compound & space group & functional & elastic constant C44 [GPa] & Poisson's ratio (Hill average) & longitudinal speed of sound in a polycrystal [km/s] & transverse speed of sound in a polycrystal [km/s] & elastic Debye temperature [K] \\
\hline
MgCd$_{4}$STe$_{4}$ & #119 & SevenNet-l3i5 (machine-learned potential) & 17.26 & 0.350 & 3.283 & 1.575 & 163.2 \\